{"compound": "the reaction chain-C6* → CCCC* + C2* on Al/Ni-terminated NiAl(110)", "system": "chain-C6: a chain of bare carbon atoms", "method": "rev-vdW-DF2", "remark": "not checked against measurements", "reaction energy for separately adsorbed reactants and products [eV]": 0.22}
{"compound": "clean copper (111) versus OH-terminated amorphous SiO₂ (4.1 OH/nm²)", "system": "initial uptake of HfCl4 after the inhibitor diethyl sulfide (100 Pa; a full layer wherever it stays), precursor gas at 10 Pa", "method": "transition-state theory on optB88-vdW//r2SCAN+rVV10 (no better than guessing on published processes)", "remark": "r2SCAN+rVV10 missed its lab check on sticking probabilities; first steps on ideal surfaces, not a film's selectivity; one patch of a glass that a learned potential made; the limits are for a further step that takes 1 s or no time; the slab has a lower form; this approach missed its lab check on selectivity; uptake on Cu(111) is rough", "lower limit of log10 r_uptake(Cu(111)) − log10 r_uptake(SiO₂) at 150 °C": -8.1, "lower limit of log10 r_uptake(Cu(111)) − log10 r_uptake(SiO₂) at 250 °C": -9.6, "lower limit of log10 r_uptake(Cu(111)) − log10 r_uptake(SiO₂) at 350 °C": -10.5, "upper limit of the common logarithm of the uptake rate on Cu(111) divided by that on SiO₂, 150 °C": 0.0, "upper limit of the common logarithm of the uptake rate on Cu(111) divided by that on SiO₂, 250 °C": 0.0, "upper limit of the common logarithm of the uptake rate on Cu(111) divided by that on SiO₂, 350 °C": 0.0}
{"compound": "monoclinic HfO₂", "system": "interstitial Ti, N↑ − N↓ equivalent to 1 μB at q = -1 and 0 μB at q = -2", "method": "HISS", "remark": "such barriers missed their lab check, and real ones can be far lower", "Eb,n (classical, CC diagram, q = -1 before capture) [eV]": 0.10, "Marcus barrier for electron capture in charge state -1 [eV]": 0.09}
{"compound": "alpha-quartz SiO₂", "space_group": "P3₂21", "system": "missing O atom, N↑ − N↓ equivalent to 0 μB at q = +2 and 1 μB at q = +1", "method": "DD-r2SCAN", "remark": "one charge is never the lowest (negative U); other motions may carry the capture; the carrier changes its orbital on the way; one vibration describes it poorly; such barriers missed their lab check, and real ones can be far lower", "Marcus barrier for electron capture in charge state +2 [eV]": 0.77}